Simulation summary

Within r²SCAN+rVV10, orthorhombic C5H7Cl2N5O in Pnma, orthorhombic is found to have a formation energy from the elements of -0.39 eV per atom.